Computed values

With r2SCAN with HSE06 band edges, we obtain for the largely disordered YZr–Al2O3 interface, interfacial oxygen 2 nm⁻² (remark: a learned potential made the glass; doubtful) a hole barrier of 5.077 eV.